With DFT-r2SCAN, we obtain for orthorhombic Sc4GeSe3 (space group Cmmm) (remark: metallic, and in good metals electrons carry most of the heat) a B/G ratio of 1.53, a longitudinal sound velocity vL of 5.64 km/s, a vt of 3.34 km/s, an average sound velocity of 3.70 km/s, a Debye temp. of 401 K and a minimum lattice contribution to the thermal conductivity of 0.91 W/(m K).

With DFT-r2SCAN, we obtain for Cr2RuIr9 (space group P4/mmm) an E_form of -0.17 eV atom⁻¹.

With DFT-r2SCAN, we obtain for tetragonal Ca2Cu6Sb5 (space group I4/mmm) a N_3d(EF) of Ca in states/(eV·Ca atom) of 0.14, a N_3d(EF) of Cu in states/(eV·Cu atom) of 0.083, a N_5s(EF) of Sb in states/(eV·Sb atom) of 0.026 and a N_5p(EF) of Sb in states/(eV·Sb atom) of 0.31.

With r2SCAN+rVV10, we obtain for C6H8CoO4 (space group C2/c) a B/G ratio of 2.25, a longitudinal sound velocity vL of 5.35 km/s, a vt of 2.83 km/s, an average sound velocity of 3.16 km/s, a Debye temp. of 454 K and a minimum lattice contribution to the thermal conductivity of 1.4 W/(m K).

With r2SCAN+U, we obtain for trigonal BaMnAsO6 (space group P312) a plasma frequency ωp of 0.29 eV, a Fermi velocity vF (rms) of 0.77 ×10⁵ m/s, a resistivity–mean free path product (ρλ) of 467 ×10⁻¹⁶ Ω m², a minimum plasma energy ħω_p of 0.29 eV, a ħω_p (max) of 0.30 eV and a ρλ product along the best axis of 426 ×10⁻¹⁶ Ω m².

With DFT-r2SCAN, we obtain for rhombohedral Ca4N2HBr (space group R-3m) an incompressibility of 58 GPa.

With DFT-r2SCAN, we obtain for CaAu2Si2 (space group P4/nmm) a real part of the dielectric constant at a wavelength of 633 nm of -7.0 and an imaginary permittivity ε″ at 633 nm of 12.

Calculations on tetragonal Cs2RuCl5F (space group I4mm) with r2SCAN+rVV10 yield a hole effective mass mh* in the (001) plane of 2.5 m0.

Calculations on La2Ir (space group P42/mnm) with DFT-r2SCAN yield an average volume per atom of 33.8 Å3/atom.

With DFT-r2SCAN, we obtain for rhombohedral SrHfAs2 (space group R-3m) an average volume per atom of 24.6 Å3/atom.

Calculations on monoclinic Nb2NiSe4S2 (space group C2/m) with r2SCAN+rVV10 yield a R at λ = 450 nm of 35 %, a R at λ = 550 nm of 37 %, a R at λ = 633 nm of 38 % and a R at λ = 650 nm of 38 %.

Calculations on hexagonal Na3HoSi2O7 (space group P63/m) with DFT-r2SCAN yield an E_form of -2.91 eV atom⁻¹.

With r2SCAN+rVV10, we obtain for rhombohedral Ag4Sn2Se5 (space group R-3m) a mean Bader basin volume V_Bader of Ag of 22.1 Å3, a mean Bader basin volume V_Bader of Sn of 22.2 Å3 and a mean Bader basin volume V_Bader of Se of 28.0 Å3.

Calculations on monoclinic Na2CeScCl8 (space group P2/m) with r2SCAN+U yield an electron effective mass mn* (density of states) of 9.3 m0, an effective density of states in the conduction band at 300 K of 7.1e+20 cm⁻³, an energy of the next same-spin conduction band above the lowest conduction band of 0.08 eV, a separation between Ec↑ and Ec↓ of 0.36 eV, a density of states effective mass of holes of 22 m0 and a valence-band effective DOS at 300 K of 2.7e+21 cm⁻³.

With DFT-r2SCAN, we obtain for tetragonal Ca2PdCu3Ge4 (space group P-4m2) a number of electrons in occupied 4d states per Pd atom of 9.3, an occupied Pd 4d band centre relative to EF of -3.67 eV, a number of electrons in occupied 3d states per Cu atom of 9.7, an occupied Cu 3d band centre relative to EF of -3.52 eV, a number of electrons in occupied 4s states per Ge atom of 1.6 and an occupied Ge 4s band centre relative to EF of -8.66 eV.

Calculations on tetragonal Ti4Ru5Si (space group P4/mmm) with DFT-r2SCAN yield an incompressibility of 241 GPa.

With DFT-HSE06, we obtain for orthorhombic Bi(SH)S (space group Pnma) a theoretical E_gap of 2.51 eV.

With DFT-r2SCAN, we obtain for tetragonal MgIn4Sn5 (space group P4/mmm) a bandwidth of hyperbolic dispersion of 0.00 eV and an average interband ε₂ between 800 and 2500 nm of 54.

Calculations on triclinic V4O3F9 (space group P1) with r2SCAN+U shifted to the HSE06 gap yield a n (λ = 589 nm, E at 47° to a) of 1.67, a n (λ = 589 nm, E at 20° to c) of 1.69 and a n (λ = 589 nm, E at 45° to a) of 2.28.

With DFT-r2SCAN, we obtain for tetragonal LaBi2O4F (space group P4/mmm) a splitting of the top two valence bands of 0.31 eV.

With DFT-r2SCAN, we obtain for CaMg4Rh (space group Pmma) a plasma frequency ωp of 4.24 eV, a Fermi velocity vF (rms) of 5.29 ×10⁵ m/s, a resistivity–mean free path product (ρλ) of 16.0 ×10⁻¹⁶ Ω m², a minimum plasma energy ħω_p of 3.76 eV, a ħω_p (max) of 4.54 eV and a ρλ product along the best axis of 14.0 ×10⁻¹⁶ Ω m².

Calculations on CoSO4 (space group Pnma) with r2SCAN+U yield a shear modulus of 44.7 GPa, an elastic modulus of 114 GPa, a Poisson's ratio ν of 0.27, a ρ_calc of 3.75 g/cm³, a bulk modulus of elasticity of 80.7 GPa and an elastic anisotropy index Aᵁ of 0.21. In the lab, it shows a density of 3.71 g/cm³ (H0_9 type).

Calculations on monoclinic ZnInVCl6 (space group C2) with r2SCAN+U+rVV10 yield a shortest V–Cl distance of 2.36 Å, a shortest Zn–Cl distance of 2.43 Å and a shortest In–Cl distance of 3.07 Å.

Calculations on triclinic Mg2Cr2O7 (space group P-1) with DFT-HSE06 yield a maximum absolute local magnetic moment on Cr (atomic-sphere integration) of 1.54 Bohr magnetons.

Calculations on TlVPS5 (space group C2/m) with DFT-r2SCAN yield a total magnetic moment per atom of 0.12 μB/atom.

Calculations on hexagonal Sc3NiCu2Zn3 (space group P-62m) with DFT-r2SCAN yield an interband imaginary permittivity ε″ at 0.5 eV of 97, an interband imaginary permittivity ε″ at 0.75 eV of 45, an interband imaginary permittivity ε″ at 1 eV of 26, an interband imaginary permittivity ε″ at 1.25 eV of 21, an interband imaginary permittivity ε″ at 1.5 eV of 14 and an interband imaginary permittivity ε″ at 2 eV of 19.

With r2SCAN shifted to the HSE06 gap, we obtain for orthorhombic BaVOF5 (space group Pbcm) a direct-transition absorption onset at α = 1 × 10⁴ cm⁻¹ of 5.10 eV, a theoretical absorption onset relative to the band gap of 0.09 eV, a direct-transition absorption onset at α = 10 × 10⁴ cm⁻¹ of 6.36 eV, a coefficient of direct absorption for 589 nm light of 0.00 per μm and a maximum theoretical PV efficiency for a 0.5-micrometer-thick absorber (direct absorption only) of 0.0 %.

Calculations on orthorhombic Pd14CuAl (space group Amm2) with DFT-r2SCAN yield an E_form of -0.16 eV atom⁻¹.

Calculations on hexagonal Sc3Ru3Ge2As (space group P-62m) with DFT-r2SCAN yield an EFG tensor eigenvalue Vzz for As of -1.98 ×10²¹ V/m², an arsenic electric field gradient (EFG) asymmetry parameter of 0.00, an unsigned quadrupole coupling constant (QCC) of As of 14.9 MHz and a highest-frequency As NQR line of 7.46 MHz.

With r2SCAN+SOC, we obtain for orthorhombic LiAgThSe3 (space group Cmcm) a spin-orbit split-off energy of 0.17 eV, a valence-band spin splitting of 0.00 meV, a spin-splitting parameter α of the valence band of 0.00 eV Å, a conduction-band spin splitting of 0.00 meV and a conduction-band spin-splitting coefficient α of 0.00 eV Å.

Calculations on Sc3PTe2 (space group C2/m) with DFT-r2SCAN yield a wavelength of the dip in reflectivity of 500 nm and a dip reflectivity R_dip of 28 %.

Calculations on Mo2PdPt3 (space group Pmm2) with DFT-r2SCAN yield an interband imaginary permittivity ε″ at 3 eV of 31 and an interband imaginary permittivity ε″ at 5 eV of 8.5.